formula	theory	unrelaxed work of separation [J/m²]	spacing [Å]	work function of the contact [eV]	change of vacuum level on adding the sheet [eV]
monolayer ZrSe3 on TiC(100)	r2SCAN+rVV10	0.571	3.142	4.603	0.608